Simulation summary

crystal	symmetry	functional	result
La3Pd4Ge4	Immm	DFT (r2SCAN)	rms vibrational amplitude of La in the a direction at 298 K 0.091 Å; root mean square displacement (RMSD) of La along the crystallographic b axis at 298 K 0.094 Å; 298 K rms displacement ⟨u_c²⟩^(1/2) of lanthanum atoms 0.097 Å; rms vibrational amplitude of Pd in the a direction at 298 K 0.115 Å; root mean square displacement (RMSD) of Pd along the crystallographic b axis at 298 K 0.103 Å; 298 K rms displacement ⟨u_c²⟩^(1/2) of palladium atoms 0.096 Å
CuDy2RbSe4	Cmcm	r2SCAN+rVV10	rms vibrational amplitude of Cu in the a direction at 298 K 0.123 Å; root mean square displacement (RMSD) of Cu along the crystallographic b axis at 298 K 0.119 Å; 298 K rms displacement ⟨u_c²⟩^(1/2) of copper atoms 0.113 Å; rms vibrational amplitude of Se in the a direction at 298 K 0.089 Å; root mean square displacement (RMSD) of Se along the crystallographic b axis at 298 K 0.098 Å; 298 K rms displacement ⟨u_c²⟩^(1/2) of selenium atoms 0.101 Å
Au2SrS2	I4_1/amd	r2SCAN+rVV10	298 K rms displacement ⟨u_c²⟩^(1/2) of strontium atoms 0.111 Å; Sr RMS displacement ⊥ c at 298 K 0.136 Å; 298 K rms displacement ⟨u_c²⟩^(1/2) of gold atoms 0.139 Å; Au RMS displacement ⊥ c at 298 K 0.137 Å; 298 K rms displacement ⟨u_c²⟩^(1/2) of sulfur atoms 0.113 Å; S RMS displacement ⊥ c at 298 K 0.134 Å
chromium(II) hydrazinium sulfate (Cr(N2H5)2(SO4)2)	P-1	r2SCAN+rVV10	rms vibrational amplitude of H in the a direction at 298 K 0.173 Å; root mean square displacement (RMSD) of H along the crystallographic b axis at 298 K 0.179 Å; 298 K rms displacement ⟨u_c²⟩^(1/2) of hydrogen atoms 0.180 Å; rms vibrational amplitude of S in the a direction at 298 K 0.094 Å; root mean square displacement (RMSD) of S along the crystallographic b axis at 298 K 0.104 Å; 298 K rms displacement ⟨u_c²⟩^(1/2) of sulfur atoms 0.109 Å
AgTi2(PO4)3	R-3c	DFT (r2SCAN)	298 K rms displacement ⟨u_c²⟩^(1/2) of silver atoms 0.081 Å; Ag RMS displacement ⊥ c at 298 K 0.286 Å; 298 K rms displacement ⟨u_c²⟩^(1/2) of titanium atoms 0.065 Å; Ti RMS displacement ⊥ c at 298 K 0.072 Å; 298 K rms displacement ⟨u_c²⟩^(1/2) of phosphorus atoms 0.076 Å; P RMS displacement ⊥ c at 298 K 0.069 Å
BaSrMnSe3	Pnma	r2SCAN+rVV10	rms vibrational amplitude of Mn in the a direction at 298 K 0.110 Å; root mean square displacement (RMSD) of Mn along the crystallographic b axis at 298 K 0.100 Å; 298 K rms displacement ⟨u_c²⟩^(1/2) of manganese atoms 0.108 Å; rms vibrational amplitude of Se in the a direction at 298 K 0.110 Å; root mean square displacement (RMSD) of Se along the crystallographic b axis at 298 K 0.100 Å; 298 K rms displacement ⟨u_c²⟩^(1/2) of selenium atoms 0.104 Å
ZnPd5Se	P4/mmm	DFT (r2SCAN)	298 K rms displacement ⟨u_c²⟩^(1/2) of palladium atoms 0.090 Å; Pd RMS displacement ⊥ c at 298 K 0.085 Å; 298 K rms displacement ⟨u_c²⟩^(1/2) of zinc atoms 0.094 Å; Zn RMS displacement ⊥ c at 298 K 0.097 Å; 298 K rms displacement ⟨u_c²⟩^(1/2) of selenium atoms 0.076 Å; Se RMS displacement ⊥ c at 298 K 0.082 Å
Zr2HfS6	C2/m	r2SCAN+rVV10	rms vibrational amplitude of Hf in the a direction at 298 K 0.109 Å; root mean square displacement (RMSD) of Hf along the crystallographic b axis at 298 K 0.076 Å; 298 K rms displacement ⟨u_c²⟩^(1/2) of hafnium atoms 0.098 Å; rms vibrational amplitude of Zr in the a direction at 298 K 0.117 Å; root mean square displacement (RMSD) of Zr along the crystallographic b axis at 298 K 0.076 Å; 298 K rms displacement ⟨u_c²⟩^(1/2) of zirconium atoms 0.106 Å
CaSr2O3	P-3m1	DFT (r2SCAN)	298 K rms displacement ⟨u_c²⟩^(1/2) of strontium atoms 0.075 Å; Sr RMS displacement ⊥ c at 298 K 0.073 Å; 298 K rms displacement ⟨u_c²⟩^(1/2) of calcium atoms 0.074 Å; Ca RMS displacement ⊥ c at 298 K 0.081 Å; 298 K rms displacement ⟨u_c²⟩^(1/2) of oxygen atoms 0.084 Å; O RMS displacement ⊥ c at 298 K 0.084 Å
SrSc3(BO3)4	R32	DFT (r2SCAN)	298 K rms displacement ⟨u_c²⟩^(1/2) of strontium atoms 0.097 Å; Sr RMS displacement ⊥ c at 298 K 0.098 Å; 298 K rms displacement ⟨u_c²⟩^(1/2) of scandium atoms 0.083 Å; Sc RMS displacement ⊥ c at 298 K 0.073 Å; 298 K rms displacement ⟨u_c²⟩^(1/2) of boron atoms 0.087 Å; B RMS displacement ⊥ c at 298 K 0.074 Å
TiZrCa2O6	P2_1/c	DFT (r2SCAN)	rms vibrational amplitude of Ca in the a direction at 298 K 0.083 Å; root mean square displacement (RMSD) of Ca along the crystallographic b axis at 298 K 0.081 Å; 298 K rms displacement ⟨u_c²⟩^(1/2) of calcium atoms 0.087 Å; rms vibrational amplitude of Zr in the a direction at 298 K 0.060 Å; root mean square displacement (RMSD) of Zr along the crystallographic b axis at 298 K 0.059 Å; 298 K rms displacement ⟨u_c²⟩^(1/2) of zirconium atoms 0.060 Å
double perovskite IrLuSr2O6	-	DFT (r2SCAN)	rms vibrational amplitude of Ir in the a direction at 298 K 0.051 Å; root mean square displacement (RMSD) of Ir along the crystallographic b axis at 298 K 0.052 Å; 298 K rms displacement ⟨u_c²⟩^(1/2) of iridium atoms 0.051 Å; rms vibrational amplitude of O in the a direction at 298 K 0.088 Å; root mean square displacement (RMSD) of O along the crystallographic b axis at 298 K 0.092 Å; 298 K rms displacement ⟨u_c²⟩^(1/2) of oxygen atoms 0.089 Å
Gd2SrO4	Pnma	DFT (r2SCAN)	rms vibrational amplitude of O in the a direction at 298 K 0.094 Å; root mean square displacement (RMSD) of O along the crystallographic b axis at 298 K 0.080 Å; 298 K rms displacement ⟨u_c²⟩^(1/2) of oxygen atoms 0.086 Å
AlScAg2Te4	I-4	r2SCAN+rVV10	298 K rms displacement ⟨u_c²⟩^(1/2) of tellurium atoms 0.158 Å; Te RMS displacement ⊥ c at 298 K 0.150 Å
Ti3P-type Nb3Si	-	DFT (r2SCAN)	298 K rms displacement ⟨u_c²⟩^(1/2) of niobium atoms 0.063 Å; Nb RMS displacement ⊥ c at 298 K 0.065 Å; 298 K rms displacement ⟨u_c²⟩^(1/2) of silicon atoms 0.065 Å; Si RMS displacement ⊥ c at 298 K 0.068 Å
LaZnPO	P4/nmm	DFT (r2SCAN)	298 K rms displacement ⟨u_c²⟩^(1/2) of oxygen atoms 0.095 Å; O RMS displacement ⊥ c at 298 K 0.077 Å
Mn4NiO8	C2/m	r2SCAN+U	rms vibrational amplitude of O in the a direction at 298 K 0.080 Å; root mean square displacement (RMSD) of O along the crystallographic b axis at 298 K 0.066 Å; 298 K rms displacement ⟨u_c²⟩^(1/2) of oxygen atoms 0.075 Å
post-perovskite magnesium metagermanate	Cmcm	DFT (r2SCAN)	rms vibrational amplitude of O in the a direction at 298 K 0.067 Å; root mean square displacement (RMSD) of O along the crystallographic b axis at 298 K 0.065 Å; 298 K rms displacement ⟨u_c²⟩^(1/2) of oxygen atoms 0.068 Å
YAgTeSe	Cmm2	r2SCAN+rVV10	rms vibrational amplitude of Te in the a direction at 298 K 0.130 Å; root mean square displacement (RMSD) of Te along the crystallographic b axis at 298 K 0.089 Å; 298 K rms displacement ⟨u_c²⟩^(1/2) of tellurium atoms 0.104 Å; rms vibrational amplitude of Se in the a direction at 298 K 0.089 Å; root mean square displacement (RMSD) of Se along the crystallographic b axis at 298 K 0.130 Å; 298 K rms displacement ⟨u_c²⟩^(1/2) of selenium atoms 0.108 Å
Zn2Ba2Sb2O	P6_3/mmc	r2SCAN+rVV10	298 K rms displacement ⟨u_c²⟩^(1/2) of oxygen atoms 0.089 Å; O RMS displacement ⊥ c at 298 K 0.103 Å
ordered Ba1.5Sr0.5Si	Pmc2_1	DFT (r2SCAN)	rms vibrational amplitude of Si in the a direction at 298 K 0.137 Å; root mean square displacement (RMSD) of Si along the crystallographic b axis at 298 K 0.130 Å; 298 K rms displacement ⟨u_c²⟩^(1/2) of silicon atoms 0.144 Å
Ti2Bi	I4/mmm	DFT (r2SCAN)	298 K rms displacement ⟨u_c²⟩^(1/2) of titanium atoms 0.084 Å; Ti RMS displacement ⊥ c at 298 K 0.090 Å; 298 K rms displacement ⟨u_c²⟩^(1/2) of bismuth atoms 0.075 Å; Bi RMS displacement ⊥ c at 298 K 0.085 Å
ZnBeSi2As4	I-4	DFT (r2SCAN)	298 K rms displacement ⟨u_c²⟩^(1/2) of beryllium atoms 0.096 Å; Be RMS displacement ⊥ c at 298 K 0.096 Å; 298 K rms displacement ⟨u_c²⟩^(1/2) of zinc atoms 0.095 Å; Zn RMS displacement ⊥ c at 298 K 0.094 Å; 298 K rms displacement ⟨u_c²⟩^(1/2) of silicon atoms 0.078 Å; Si RMS displacement ⊥ c at 298 K 0.080 Å
AlLiNa2P2	Cmce	DFT (r2SCAN)	rms vibrational amplitude of Na in the a direction at 298 K 0.146 Å; root mean square displacement (RMSD) of Na along the crystallographic b axis at 298 K 0.122 Å; 298 K rms displacement ⟨u_c²⟩^(1/2) of sodium atoms 0.144 Å; rms vibrational amplitude of Li in the a direction at 298 K 0.110 Å; root mean square displacement (RMSD) of Li along the crystallographic b axis at 298 K 0.127 Å; 298 K rms displacement ⟨u_c²⟩^(1/2) of lithium atoms 0.110 Å
AuCs3Si4	Pmmn	DFT (r2SCAN)	rms vibrational amplitude of Si in the a direction at 298 K 0.158 Å; root mean square displacement (RMSD) of Si along the crystallographic b axis at 298 K 0.156 Å; 298 K rms displacement ⟨u_c²⟩^(1/2) of silicon atoms 0.111 Å
scandium thiophosphate (ScPS4)	P-1	r2SCAN+rVV10	rms vibrational amplitude of S in the a direction at 298 K 0.107 Å; root mean square displacement (RMSD) of S along the crystallographic b axis at 298 K 0.120 Å; 298 K rms displacement ⟨u_c²⟩^(1/2) of sulfur atoms 0.131 Å
Ga2BaSe2S2	Cccm	r2SCAN+rVV10	rms vibrational amplitude of Se in the a direction at 298 K 0.101 Å; root mean square displacement (RMSD) of Se along the crystallographic b axis at 298 K 0.101 Å; 298 K rms displacement ⟨u_c²⟩^(1/2) of selenium atoms 0.124 Å; rms vibrational amplitude of S in the a direction at 298 K 0.106 Å; root mean square displacement (RMSD) of S along the crystallographic b axis at 298 K 0.123 Å; 298 K rms displacement ⟨u_c²⟩^(1/2) of sulfur atoms 0.109 Å
V2O11Se2	C2/c	DFT (r2SCAN)	rms vibrational amplitude of O in the a direction at 298 K 0.111 Å; root mean square displacement (RMSD) of O along the crystallographic b axis at 298 K 0.110 Å; 298 K rms displacement ⟨u_c²⟩^(1/2) of oxygen atoms 0.112 Å
Ag3Rb3P2	R-3m	r2SCAN+rVV10	298 K rms displacement ⟨u_c²⟩^(1/2) of rubidium atoms 0.158 Å; Rb RMS displacement ⊥ c at 298 K 0.168 Å; 298 K rms displacement ⟨u_c²⟩^(1/2) of silver atoms 0.139 Å; Ag RMS displacement ⊥ c at 298 K 0.134 Å; 298 K rms displacement ⟨u_c²⟩^(1/2) of phosphorus atoms 0.119 Å; P RMS displacement ⊥ c at 298 K 0.137 Å
Ti2Ba3O7	Fmm2	DFT (r2SCAN)	rms vibrational amplitude of Ba in the a direction at 298 K 0.079 Å; root mean square displacement (RMSD) of Ba along the crystallographic b axis at 298 K 0.071 Å; 298 K rms displacement ⟨u_c²⟩^(1/2) of barium atoms 0.079 Å; rms vibrational amplitude of Ti in the a direction at 298 K 0.068 Å; root mean square displacement (RMSD) of Ti along the crystallographic b axis at 298 K 0.069 Å; 298 K rms displacement ⟨u_c²⟩^(1/2) of titanium atoms 0.065 Å
ZnSrF4	I4_1/a	DFT (r2SCAN)	298 K rms displacement ⟨u_c²⟩^(1/2) of strontium atoms 0.091 Å; Sr RMS displacement ⊥ c at 298 K 0.102 Å; 298 K rms displacement ⟨u_c²⟩^(1/2) of zinc atoms 0.132 Å; Zn RMS displacement ⊥ c at 298 K 0.102 Å; 298 K rms displacement ⟨u_c²⟩^(1/2) of fluorine atoms 0.132 Å; F RMS displacement ⊥ c at 298 K 0.142 Å
Mg7SiN6	Ibam	DFT (r2SCAN)	rms vibrational amplitude of Mg in the a direction at 298 K 0.069 Å; root mean square displacement (RMSD) of Mg along the crystallographic b axis at 298 K 0.074 Å; 298 K rms displacement ⟨u_c²⟩^(1/2) of magnesium atoms 0.086 Å; rms vibrational amplitude of Si in the a direction at 298 K 0.054 Å; root mean square displacement (RMSD) of Si along the crystallographic b axis at 298 K 0.053 Å; 298 K rms displacement ⟨u_c²⟩^(1/2) of silicon atoms 0.057 Å